First-principles data

crystal & space group & case & method & remark & net spin on the atom (in its Voronoi cell) [electrons] \\
\hline
diamond cubic Si & Fd3̄m, #227 & indium–vacancy pair, charge 0, spin 1/2, about C2h symmetry, nucleus: Si with 3 Si at 2.34 to 2.39 Å and 1 In at 2.86 Å, 3.81 Å from the atom with the most spin, mean of 4 alike & r2SCAN on HSE06 geometries & sensitive to the k-mesh & 0.053 \\